Within PBEsol ΔSCF on r2SCAN+rVV10 geometries, an O atom (bonded to C, and to Mo of the surface) of intact adsorbed tricarbonyl(1,3-cyclohexadiene)ruthenium on Mo(110)-(2×1)-O (θ = 1/2, 3-fold hollow sites) (coverage 0.89 per nm²) (remark: not checked against measurements; at best metastable, as a reacted form is lower) is found to have a core-level O 1s binding-energy shift (relative to O bonded to C in gaseous Ru(chd)(CO)3, after adding the adsorbate-free surface's work function) of -2.63 eV.
Ge migration by the interstitial mechanism in 4H-SiC [P63mc] (path: the lowest for long-range travel within one plane, charge 0) was studied in HSE06 hybrid DFT (remark: not checked against measurements), where its migration barrier equals 1.89 eV.
substitutional I at a site 3.0 Å below the Ru(10-10) surface was studied in rev-vdW-DF2, where its height of I above the clean surface's top atoms equals -3.02 Å, its displacement of I from the lattice site equals 0.02 Å, its distance from I to the nearest Ru equals 2.72 Å, its Bader charge of I equals 0.18 e and its largest displacement of a host atom equals 0.15 Å.
Within scalar-relativistic r2SCAN, an isolated pair of neutral He and Cu atoms (lowest electronic state found, relative to the separate atoms) (remark: not checked against measurements) is found to have an interaction energy (2 Å apart) of 0.243 eV, an interaction energy (2.2 Å apart) of 0.163 eV, an interaction energy (2.4 Å apart) of 0.108 eV, an interaction energy (2.6 Å apart) of 0.070 eV and an interaction energy (2.8 Å apart) of 0.045 eV.
Cleavage on the (211) plane of Al [Fm-3m] (cut between atomic planes 0.81 Å apart) was studied in RPBE on rescaled r2SCAN geometries (remark: not checked against measurements), where its relaxed work of separation (both faces together, in the 1×1 cell) equals 1.748 J/m², its rigid work of separation (both faces together, unrelaxed) equals 1.79 J/m² and its peak traction (in rigid separation, estimated at r2SCAN's peak opening) equals 11.1 GPa.
Within r2SCAN ΔSCF on r2SCAN+rVV10 geometries, a surface C atom (bonded to 3 C; level with the surface's top heavy atom; one of 16 alike) of bare diamond(100), with symmetric dimers (2×1) (remark: less sure, as electrons probably drifted into a level that the hole pulls down) is found to have a core-level C 1s binding energy (from the vacuum level, calibrated to one measured line) of 289.79 eV, a core-level C 1s binding-energy shift (relative to the substrate's own line) of -1.16 eV and a final-state (screening) part of the C 1s shift (relative to the substrate's own line) of -0.39 eV.
Within r2SCAN on r2SCAN+rVV10 geometries, a Si atom (in H7HfIN3Si; bonded to 2 H, N and I) of the adsorbed product of the step Hf-N-H* + SiH2I2 → Hf-N-SiH2I* + HI (earlier: HfCl4 binds at N-H and loses Cl as HCl, then NH3 replaces the grafted group's Cl with NH2, releasing HCl (three times)) on β-Si3N4(0001) (6.0 NH2/nm², 6.0 NH/nm²) (coverage 0.67 per nm²) (remark: the product may have lower forms) is found to have a Bader charge of Si (ground state) of 2.62 e, a Bader charge of Si (with the core hole, counting its charge) of 1.84 e and an adsorbate's gain of Bader electrons with the core hole (which overstates the charge transfer) of 0.15.
A surface O atom (bonded to Si; accepting an H bond from N, accepting an H bond from O; 0.1 Å below the adsorbate-free surface's top heavy atom) beside reacted tBuNH2 (turned into C4H12N (with H from the slab, with no bond to the surface)) on amorphous SiO2 surface with OH at an areal density of 4.1 nm⁻² (coverage 0.69 per nm²) was studied in r2SCAN+rVV10 (remark: one small patch, and a learned potential made the glass; the surface is metastable, as it has a lower form; other products may be lower), where its bond length O-Si equals 1.58 Å, its hydrogen-bond length from H to its acceptor (accepted from O) equals 1.40 Å and its hydrogen-bond length from H to its acceptor (accepted from N) equals 1.51 Å.
Within harmonic transition-state theory on r2SCAN+rVV10//rev-vdW-DF2, the dissociation step *CH2C(C)NC → *CH2CC + *CN on the (100) facet of CoSi terminated by both Co and Si (remark: the same calculation in rev-vdW-DF2 missed its lab check on barriers; the slab's lower magnetic state isn't used) is found to have a log10 of the forward rate constant in s⁻¹ (200 °C) of 2.7, a log10 of the forward rate constant in s⁻¹ (300 °C) of 4.7, a log10 of the forward rate constant in s⁻¹ (400 °C) of 6.1 and a log10 of the backward rate constant in s⁻¹ (300 °C, per site at unit coverages) of 6.4.
Within RPBE ΔSCF on r2SCAN+rVV10 geometries, a surface Ti atom (bonded to 8 Si, and to Cl of the adsorbate; level with the adsorbate-free surface's top heavy atom; one of 2 alike) beside reacted TaCl5 (split into Cl4Ta (on Si and Ti) and Cl (on Ti)) on clean C54-TiSi2(001) slab (coverage 0.64 per nm²) (remark: its lab check passed, but had no case like this; the thin slab distorts; the surface is metastable, as it has a lower form; other products may be lower) is found to have a core-level Ti 2p3/2 binding-energy shift (relative to the substrate's own line) of 0.55 eV.
Within HSE06 hybrid DFT, Si on Ga's site next to interstitial O in InGaZnO4 [P2/m] (Ga and Zn ordered in rows, charge 0, spin 1/2, about C1 symmetry, nucleus: Ga with 5 O at 1.83 to 2.16 Å, 3.46 Å from the atom with the most spin) (remark: this charge is never the stable one) is found to have a quadrupole coupling eQVzz/h of ⁶⁹Ga of -28.1 MHz, a field-gradient asymmetry η of 0.87, a net spin on the atom (in its Voronoi cell) of -0.001 electrons, a net s spin on the atom (in its PAW sphere) of -0.003 electrons, a net p spin on the atom (in its PAW sphere) of -0.003 electrons and a net d spin on the atom (in its PAW sphere) of 0.005 electrons.
gaseous FeH(CO)3 (name: tricarbonylhydridoiron) was studied in ωB97M-V//ωB97X-D3(BJ), where its change in the cation's energy on relaxing from the neutral's geometry equals -0.44 eV.
Within r2SCAN+rVV10, MoO2Br2 adsorbed on a full inhibitor layer of acetylacetone (enol) (bound by Hacac → C5H7O2* + ½ H2; 3.4 per nm²) on bare TiN(100) slab (1.78 nm² cell) (remark: not checked against measurements; its electronic state is in doubt; the adsorbed precursor is ionized, so this holds only at about one per cell) is found to have a molecular adsorption energy (negative if bound) of -1.16 eV.
A Nb_Ta center in orthorhombic Ta3N5 (tantalum(V) nitride) [#63] (on the 8f site with 6 N neighbours at a mean 2.09 Å) was studied in HSE06 hybrid DFT (remark: a lower state may be missing), where its only stable charge equals 0.00 e.
SnF4(OH)2²⁻ (aq) (octahedral, singlet) was studied in B3LYP-D4/C-PCM with no outer waters, where its O-H bond length of the most positive H equals 0.969 Å, its zero-point energy equals 84.4 kJ/mol and its coordination number of Sn equals 6.
An In atom (neighbours O at 2.06, 2.10, 2.13, 2.19 and 2.33 Å; nearest metal Ga at 3.03 Å; 4.63 Å from the defect) at an O vacancy (charge +1; the missing O was bonded to 1 In and 2 Ga; nearest metals Ga at 2.0 Å, In at 2.1 Å, Ga at 2.6 Å, Ga at 2.9 Å and In at 3.6 Å) in amorphous oxide of In and Ga in the atomic ratio 2:1 was studied in HSE06 on r2SCAN geometries (remark: a learned potential made the glass; the structure isn't a minimum in HSE06; it may ionize in a larger cell; this form is never the stable one in HSE06), where its net s spin on the atom (in its PAW sphere) equals 0.006 electrons, its net p spin on the atom (in its PAW sphere) equals 0.001 electrons and its net d spin on the atom (in its PAW sphere) equals 0.000 electrons.
An ordered monolayer of the phosphonic acid C10H6F17O3P (R-PO(OH)2 → RPO3H* + ½ H2, R = 1H,1H,2H,2H-perfluorodecyl) on unmodified tungsten (110) (2.36 molecules per nm², 1 per cell) was studied in BEEF-vdW on rev-vdW-DF2 geometries (remark: not checked against measurements), where its reaction energy per molecule (from the uncoated surface and the gas, negative if favourable) equals -2.85 eV and its work function of the uncoated surface equals 5.05 eV.
Within RPBE//rev-vdW-DF2, *PF3 → *PF2 + *F on CoSi2(111) (Si-terminated) is found to have an activation barrier from the adsorbed reactant of 1.04 eV and an energy of the transition state relative to the gas-phase reactant of 0.39 eV.
one added water molecule (whole or as two hydroxyls) in amorphous In-Zn oxide (In:Zn = 1:1) (at a site beside a void where it rests at charge 0 as two hydroxyls, with O bonded to Zn at 1.91 Å, Zn at 2.03 Å, In at 2.34 Å, and O bonded to Zn at 1.97 Å, In at 2.23 Å, Zn at 2.29 Å, Fermi level at the conduction band minimum, against water vapour) was studied in HISS (remark: a learned potential made the glass; not checked against measurements, and a related check on crystals missed; without dispersion; one site in one model), where its formation energy (charge 0) equals -1.19 eV.
Within RPBE//rev-vdW-DF2, the CH2CH2CH2CH2CH ring adsorbed on Co(0001) (remark: the same calculation in rev-vdW-DF2 missed its lab check) is found to have a formation energy (against CH4(g) and H2(g)) of 5.47 eV.
An O_i center in monoclinic hafnium oxide (charge -1, spin 1/2, about C1 symmetry, nucleus: O with 3 Hf at 2.04 to 2.14 Å, 2.51 Å from the atom with the most spin) was studied in r2SCAN on HSE06 geometries (remark: this charge is never the stable one), where its quadrupole coupling eQVzz/h of ¹⁷O equals 0.82 MHz and its net spin on the atom (in its Voronoi cell) equals 0.039 electrons.
ion-pair production in the gas phase (e + BCl(PH3) → PH3⁺ + BCl⁻ + e) was studied in CCSD(T)//ωB97X-D3(BJ) (remark: not checked against measurements; a ground state's spin is unsure; the neutral has a lower form), where its thermochemical threshold energy at 0 K equals 9.94 eV.
Fe on Zr's site in monoclinic ZrO2 [P21/c] (charge +2, spin 3, about C1 symmetry, nucleus: Fe with 6 O at 1.80 to 2.21 Å, part of the defect and with the most spin) was studied in r2SCAN on HSE06 geometries (remark: transition-metal guests' couplings missed their lab check; the orbital term is left out, and may be large), where its isotropic ⁵⁷Fe hyperfine coupling a equals -6.79 MHz and its axial ⁵⁷Fe hyperfine coupling b (A∥ = a + 2b) equals 2.34 MHz.
phosphorus substituting for a threefold-coordinated silicon atom bonded to three nitrogen atoms close to the interface of SiO2 on Si3N4 (6.8 Å into the amorphous Si3N4 from interface 1) was studied in HSE06 hybrid DFT (remark: one site in one model; this method missed its lab check), where its isotropic P-31 hyperfine coupling of the atom with the most spin (charge state +1) equals 1982.8 MHz.
Within r2SCAN-D4//PBE0-D3(BJ), the gas-phase reaction W((CH3)3CN)2(N(CH3)2)2 → W(CH3C(CH3)N)((CH3)3CN)(N(CH3)2)2 + CH3 (remark: not checked against measurements) is found to have a reaction enthalpy at 298 K of 259.0 kJ/mol.
gaseous GeFI3 (name: fluorotriiodogermane) was studied in PBE0-D3(BJ)//ωB97X-D3(BJ) (remark: not checked against measurements), where its adiabatic ionization energy equals 9.36 eV and its adiabatic electron affinity equals 2.59 eV.
Within DFT-LDA, Ga-doped wurtzite Zn0.67Mg0.33O with Ga on 12.5% of cation sites and charge-compensating vacancies on 6.25% of cation sites (stress-free, one quasi-random Zn23Mg16Ga6O48 cell) (remark: the same calculation in HSE06 missed its lab check) is found to have a computed band gap (counting any defect levels) of 1.4 eV.
Within RPBE-D3//r2SCAN+rVV10, SiH3(NMe2) adsorbed on bare AlN(10-10) (coverage 1.08 per nm², reacted: split into SiC2H8N (on Al and N) and H (on Al), 1 Si-H bond opened) (remark: not checked against measurements; other products may be lower) is found to have a reactive adsorption energy from the gas (negative if exothermic) of -3.64 eV.
Within ωB97M-V//ωB97X-D3(BJ), the metathesis reaction MoOCl4 + SiH2Cl2 → MoH(O)Cl3 + SiHCl3 in the gas phase (remark: not checked against measurements) is found to have a reaction enthalpy at 298 K of -54.8 kJ/mol, a Gibbs energy of reaction at 100 °C and 1 bar of -59.6 kJ/mol, a Gibbs energy of reaction at 200 °C and 1 bar of -61.1 kJ/mol, a Gibbs energy of reaction at 300 °C and 1 bar of -62.5 kJ/mol and a Gibbs energy of reaction at 400 °C and 1 bar of -64.0 kJ/mol.
gaseous InCl2I (name: dichloroiodoindium) was studied in ωB97M-V//ωB97X-D3(BJ) (remark: not checked against measurements), where its vertical ionization energy equals 10.17 eV, its adiabatic ionization energy equals 9.66 eV and its adiabatic electron affinity equals 2.43 eV.
Within r2SCAN+rVV10, Cr-doped wurtzite AlN with Cr on 16.7% of cation sites (stress-free, one quasi-random Al40Cr8N48 cell, uniform polarization reversal through the layered hexagonal structure) (remark: this method missed its lab check; an electronic state is unsure; real films switch at far lower fields) is found to have an intrinsic coercive field from the path's steepest slope (forward) of 16.9 MV/cm and an intrinsic coercive field from the path's steepest slope (backward) of 17.4 MV/cm.
Within a collision-limit estimate on ωB97M(2)//PBE0-D3(BJ), the gas-phase reaction SiH3(OMe) → SiH2(OMe) + H (remark: not checked against measurements) is found to have a log10 of an upper bound on the high-pressure rate constant in s⁻¹ (200 °C) of -25.8, a log10 of an upper bound on the high-pressure rate constant in s⁻¹ (300 °C) of -18.3 and a log10 of an upper bound on the high-pressure rate constant in s⁻¹ (400 °C) of -13.1.